Si₂H₆ on Ge(100)-(2×1) with each dimer atom capped by a single Cl, molecular adsorption, coverage 0.78 nm⁻²
functional: rev-vdW-DF2//r²SCAN+rVV10
remark: not checked against measurements; at best metastable, as a reacted form is lower in r2SCAN+rVV10
E_slab+ads − E_slab − E_ads,free: -0.21 eV

H₃O⁺-promoted acid hydrolysis of the B–O bond of the B(OH)F–OSi(OH)₃ cluster in water (model of borosilicate glass), 3 extra explicit H2O, [etchant] = 1 M, associative alternative to the lowest pathway found
functional: ωB97M-V/SMD//B3LYP-D4
remark: this method missed its lab check; probably too high, as the hydronium must stay beside the bond
Gibbs free energy barrier at 25 °C (largest rise from the reactants or any preceding minimum): 61.1 kJ mol⁻¹

amorphous InGaZnO4 with 6.9 OH per nm², N atom (bonded to 2 C and Si, and to Ga of the surface) of intact adsorbed SiH(NMe2)3, coverage 0.86 per nm²
functional: HSE06 ΔSCF on r²SCAN+rVV10 geometries
remark: not checked against measurements; one small patch, and a learned potential made the glass; the surface is metastable, as it has a lower form; at best metastable, as a reacted form is lower
EB(N 1s) − EB(N 1s, N bonded to 2 C and Si in gas-phase SiH(NMe2)3): 0.44 eV

decomposition of surface-bound Nb(CH₃O) to Nb* and CH₃O* on Si-terminated NbSi₂ (101̄2)
functional: harmonic transition-state theory on rev-vdW-DF2
remark: this method missed its lab check on barriers; the surface itself rearranges; a much lower path may exist; an earlier saddle may be higher
log10 of the forward rate coefficient in s⁻¹ at 200 °C: -1.5
log10 of the forward rate coefficient in s⁻¹ at 300 °C: 0.7
log10 of the forward rate coefficient in s⁻¹ at 400 °C: 2.3
common logarithm of the rate constant of the back reaction in s⁻¹ per site, at 300 °C and unit coverages: 6.8

HfO2 on GaAs(110), mean line of the regular As atoms inside the GaAs in a stack
functional: PBEsol on HSE06 geometries
remark: one small model of the interface
RMS deviation of per-atom initial-state As 3d shifts from their mean: 0.05 eV

pristine Mo(110), reaction SiMe2(NMe2)2 → C6H17N2Si* + H* (by C-H scission; SiMe2(NMe2)2 = bis(dimethylamino)dimethylsilane), 1.12 nm² of surface per supercell
functional: rev-vdW-DF2//r²SCAN+rVV10
remark: r2SCAN+rVV10 missed its lab check on barriers; crowded by its periodic images
Ea from the adsorbed state: 0.27 eV

initially adsorbate-free monoclinic HfO₂(001) (restructured, HCl uptake of 2.8 molecules nm⁻²), periodic surface cell, 1.05 nm² in area
functional: r²SCAN+rVV10
average Bader charge on added Cl atoms coordinated to 2 Hf: -0.70 e
mean Cl-Hf bond length for added chlorine bonded to 2 Hf: 2.620 angstrom

tetragonal polymorph of Hf₀.₅Zr₀.₅O₂ (P42/nmc), epitaxially strained to the (101) plane of the polar phase at +2% biaxial strain, in its own lowest-energy orientation, single Hf₁₆Zr₁₆O₆₄ SQS
functional: r²SCAN+rVV10
remark: not checked against measurements; the tetragonal cell is distorted, and is tetragonal only on average
mean high-frequency relative permittivity: 4.89